Calculated properties

r²SCAN predicts that C_Si at the C core of the basal 30° Shockley partial in silicon carbide (P6_3mc, No. 186) (4H polytype, Burgers vector 1/3⟨1-100⟩, line along ⟨11-20⟩, glide plane (0001), core structure: glide set, with its core atoms paired along the line, one defect per 12.3 Å of line) has a distance from C to its nearest atom (in the bulk, charge 0) of 1.67 Å, a Löwdin charge of C (in the bulk, charge 0) of 0.11 e and a relaxation volume (in the bulk, charge 0) of -9.8 Å³.